DFT results

DFT (r2SCAN) run on ordered CdS0.75Se0.25 (space group #160), Zn substitutional on Cd (Zn_Cd) (site 1 of 8), 1 out of 24 finished: energy of substitution = -0.17 eV
r2SCAN+SOC run on hexagonal Ti3Sn(10-11) slab, slab thickness = 3.4 Å finished: mean density of states in a window of roughly ±0.2 eV centred on E_F = 1.476 states/eV per atom
SevenNet-l3i5 (machine-learned potential) run on Ba3LaO4 (space group I4/mmm), (100) surface, 8.0 Å film finished: surface energy σ = 0.11 J/m2
SevenNet-0 (machine-learned potential) run on intermetallic TaCo6Ga (space group #123) finished: volume per atom = 11.8 A^3/atom
DFT (r2SCAN) run on ordered W0.0625Mo0.9375 (space group #65) finished: a = 6.308 angstrom, unit-cell parameter b = 8.919 angstrom, c = 8.916 angstrom
SG4 run on intermetallic Zr2IrZn(010) slab (space group #11), slab thickness = 4.3 Å finished: electron work function = 3.93 eV
hybrid DFT (HSE06) run on Ru5Pt4 (space group I4/mmm), (001) surface, 5.7 Å film finished: calculated E_gap = 0.00 eV
hybrid DFT (HSE06) run on monoclinic Pt3Si, Ir substitutional on Pt (Ir_Pt) (site 2 of 3), 1 out of 24 finished: energy of substitution = 0.61 eV
DFT (LDA) run on intermetallic Fe2Pt2Ni5, (100) surface slab, ≈12-Å-thick layer, indices in the ordered crystal's lattice basis finished: calculated E_gap = 0.00 eV
ωB97X run on ordered AlP0.5Sb0.5 (space group #160), neutral Al-on-Sb antisite (Al_Sb) (site 1 of 2), 72 atoms/cell (remark: doubtful) finished: calculated maximum gap around the Fermi energy = 4.481 eV, calculated E_LUMO − E_HOMO = 4.481 eV, total spin magnetic moment of the cell = 2 Bohr magnetons
DFT (PBEsol) run on Ta4CN3 (space group P-6m2), (11-20) surface, 7.4 Å film finished: mean density of states in a window of roughly ±0.2 eV centred on E_F = 0.535 states/eV per atom
TASK run on NaCaP (space group F-43m), (110) surface, 14.2 Å film finished: ionization potential (IP) = 3.70 eV
hybrid DFT (HSE06) run on Ti3Rh3Pt3Cu2Pd (space group P-1) finished: enthalpy of formation = -0.83 eV per atom
MS0 run on Bi1 Ge2 Y2 (space group #127) finished: mean density of states in a window of roughly ±0.4 eV centred on E_F = 0.525 states/eV per atom
DFT (LDA) run on Ti4VN4 (space group I4/m), (001) surface, 4.2 Å film (remark: doubtful: it includes the strain energy of another functional's geometry) finished: surface energy σ = 1.99 J/m2
DFT (r2SCAN) run on intermetallic In2Al(001) slab (space group #15), slab thickness = 13.3 Å finished: electron work function = 4.01 eV
PET-OMat-S (machine-learned potential) run on aluminum niobium oxide (AlNbO4) (space group #216), neutral Al-on-Nb antisite (Al_Nb), 24-atom cell, μ_i = μ_i(pure element) finished: E_f = 4.49 eV
DFT (r2SCAN) run on CaCuIn2 (space group Cmcm) finished: enthalpy of formation = -0.40 eV per atom
r2SCAN+D3(BJ) run on VSn4S3Se7 (space group P3m1), Bi substituting for Sn (site 2 of 4), 1 in 12 (remark: doubtful: the cells may differ in a second way, such as a distortion that only some of them made, so their differences needn't come from the stated change) finished: total spin magnetic moment of the cell = 3.263 Bohr magnetons
vdW-DF-C09 run on molybdenite (MoS2) (space group #194), La substitutional on Mo (La_Mo), 1 out of 8 (remark: doubtful) finished: total spin magnetic moment of the cell = 0.480 Bohr magnetons, maximum site-projected spin moment = 0.059 Bohr magnetons
r2SCAN+SOC run on sulphotsumoite (Bi3Te2S), B substitutional on S (B_S), 1 out of 6 (remark: doubtful: it includes the strain energy of another functional's geometry) finished: energy of substitution = 4.18 eV
DFT (PBEsol) run on ordered Mg0.5Zn0.5O (space group #186), neutral Mg vacancy (V_Mg), 32 atoms/cell finished: total spin magnetic moment of the cell = 1.999 Bohr magnetons, maximum site-projected spin moment = 0.392 Bohr magnetons
r2SCAN+D3(BJ) run on platinum tin vanadium selenide (PtSnV2Se8) (space group #12), two-dimensional (2D) nanosheet, 2-layer (remark: doubtful: the cells may differ in a second way, such as a distortion that only some of them made, so their differences needn't come from the stated change) finished: mean density of states in a window of roughly ±0.2 eV centred on E_F = 0.388 states/eV per atom, spin polarization P close to the Fermi level = 83.80 %, maximum site-projected spin moment = 1.355 Bohr magnetons
DFT (PBEsol) run on ordered Mg0.75Zn0.25O (space group #65) finished: volume per atom = 9.4 A^3/atom